Computed values

formula & symmetry & system & functional & remark & result \\
\hline
Ba$_3$Tb$_2$O$_5$Cl$_2$ & No. 139 & biaxial ε$_∥$ = +2.4%, (110) plane & HSEsol & doubtful: the k-points may have missed a band edge, or a crossing of bands & computed band gap 3.45 eV \\
Ba$_3$Al$_2$O$_6$ (barium aluminum oxide) & No. 139 & - & rMGGAC & - & hole mass (harmonic mean over directions) 1.157 m_e \\
Li$_3$SbO$_4$ & No. 139 & - & TASK & - & mean electron mass 0.71 electron masses \\
WPtS2Se2 & Cm & - & rev-vdW-DF2 & - & energy of formation -0.35 eV per atom \\
VNi$_7$ intermetallic & No. 187 & - & HSE06 & - & energy of formation 0.12 eV per atom \\
SbTlF6 & R-3 & - & r2SCAN & - & elastic constant C11 15.58 GPa; elastic constant C12 9.46 GPa; elastic constant C13 5.87 GPa; elastic constant C33 10.02 GPa; elastic constant C44 4.46 GPa \\
LiGaCl$_4$ (lithium gallium chloride) & No. 82 & - & PET-MAD-S 1.6 (machine-learned potential) & - & bulk modulus 7 GPa \\
TaIr$_3$Al$_2$ intermetallic & No. 123 & under an applied pressure of 20 GPa & HSE06 & - & density of states within about 0.2 eV of the Fermi level 0.208 states/eV per atom \\